Computed values

Pd2SrZr (space group P4/mmm)
functional: OFR2
density of states within about 0.4 eV of the Fermi level: 0.603 states/eV per atom

Sb2Se4V (space group C2/m), neutral Va_V (site 2 of 2), cell size N_atoms = 28
functional: rVV10
remark: doubtful: it relaxed to a cell whose proportions differ from the given one's by over 8%
density of states within about 0.4 eV of the Fermi level: 0.405 states/eV per atom
spin polarisation near the Fermi level: 88.78 %
net spin moment of the cell: 7 μB
largest spin moment on one atom: 2.336 μB

La2CoIn (space group Cmcm)
functional: r²SCAN
density of states within about 0.4 eV of the Fermi level: 0.717 states/eV per atom

Al6ScTi (space group P4/mmm)
functional: r2SCAN+D3(BJ)-ATM
density of states within about 0.4 eV of the Fermi level: 0.403 states/eV per atom

As3SiTi2 (space group P-4m2)
functional: optB86b-vdW
density of states within about 0.4 eV of the Fermi level: 0.341 states/eV per atom

Co5Ir3Ti8 (space group I4/mmm)
functional: HSE12
density of states within about 0.4 eV of the Fermi level: 0.322 states/eV per atom
spin polarisation near the Fermi level: 69.47 %
largest spin moment on one atom: 1.899 μB

CSi5 (space group Cm), Sb_Si (site 5 of 10), 10% Sb doping
functional: r2SCAN-L
density of states within about 0.4 eV of the Fermi level: 0.199 states/eV per atom

PdRh2Si2 (space group P4/mbm), neutral C_i, cell size N_atoms = 30
functional: DFT-LDA
density of states within about 0.4 eV of the Fermi level: 0.328 states/eV per atom

Ta2AlC (space group Cmcm)
functional: r²SCAN
density of states within about 0.4 eV of the Fermi level: 0.316 states/eV per atom

Nb2Mo2AlC3 (space group P63/mmc), W substituting for Mo, 6.25% W
functional: TASK
density of states within about 0.4 eV of the Fermi level: 0.412 states/eV per atom

Cu3AsSe4 (space group I-42m), Ni substituting for Cu (site 2 of 2), 1 in 12
functional: rev-vdW-DF2
density of states within about 0.4 eV of the Fermi level: 0.450 states/eV per atom

lead dioxide (space group Pnma), Y_Pb, 1 in every 8 substituted
functional: HSE
remark: doubtful: a missing or small moment may come from starting with too little spin, or none
density of states within about 0.4 eV of the Fermi level: 0.665 states/eV per atom